{"compound": "ordered ZrSi0.5Ge1.5", "space_group": "Cm, monoclinic", "method": "DFT (PBE)", "remark": "doubtful: it includes the strain energy of another functional's geometry", "ZrGe2–ZrSi2 mixing energy (Cmcm endmembers as reference) [meV atom⁻¹]": 12.97}
{"compound": "ordered ZrSi1.5Ge0.5", "space_group": "Pm, monoclinic", "method": "DFT (PBE)", "remark": "doubtful: it includes the strain energy of another functional's geometry", "ZrGe2–ZrSi2 mixing energy (Cmcm endmembers as reference) [meV atom⁻¹]": 5.264}